Computed values

compound & symmetry & case & theory & remark & result \\
\hline
Sc4In2AlN7 & C2/m & neutral N vacancy (next to 2 Al, 2 In and 2 Sc), 42-atom cell, from the pure elements & DFT (PBEsol) & - & E_f 2.4 eV \\
Sc₂TiZnN & #10 & Ga atom occupying a Zn lattice site (Ga_Zn), 1-in-6 replacement & WC & doubtful: it includes the strain energy of another functional's geometry & substitution energy -1.0 eV \\
Ti3Pd4In2 & P-3m1 & (10-10) surface, 3.8 Å film & DFT (r2SCAN) & - & total magnetic moment per atom 0.4 μB/atom \\
Ru3Ir2Ni & P3m1 & - & SevenNet-l3i5 (machine-learned potential) & - & wavenumber of the lowest-lying optical phonon at the Brillouin zone centre (negative if imaginary) 48.00 cm-1 \\
Cs₂NpBr₆ & #225 & K atom occupying a Cs lattice site (K_Cs), 1-in-8 replacement & DFT (r2SCAN) & doubtful: the cell isn't fully relaxed & substitution energy 0.6 eV \\
Ag₃Cu₄ & #139 & - & hybrid DFT (HSE06) & - & density of states within about 0.2 eV of the Fermi energy 0.234 states/eV per atom \\
Sn₂Ge₃SiN₈ & #160 & neutral Sn antisite on the Ge site (Sn_Ge), pure-element reservoirs, 28-atom supercell & hybrid DFT (HSE06) & doubtful: it includes the strain energy of another functional's geometry & E_f 0.8 eV \\
YAuBi₂ & - & (101) slab, thickness ≈ 8 Å, indexed as {112} in the underlying tetragonal cell, P substituted for the outermost Bi & DFT (PBEsol) & - & mean distance to the closest neighbouring atom 2.840 Å; separation of the outermost nuclei along the surface normal 6.342 Å; substituent–host nearest-neighbor distance in the film 2.471 Å \\
SrLaAsSe & #160 & Bi atom occupying a Se lattice site (Bi_Se), 1-in-7 replacement & DFT (r2SCAN) & - & substitution energy 3.5 eV \\
Ni₃Al₂ & #43 & Pd atom occupying a Ni lattice site (Pd_Ni) (site 1 of 2), 1-in-18 replacement & hybrid DFT (HSE06) & doubtful: it includes the strain energy of another functional's geometry & substitution energy -0.5 eV \\
Y₄IrAg₃ & #123 & - & PET-OMat-S (machine-learned potential) & - & formation energy from the elements -0.5 eV/atom \\
Sr₂Au₃AgGa₄ & #21 & - & DFT (r2SCAN) & - & density of states within about 0.4 eV of the Fermi energy 0.431 states/eV per atom \\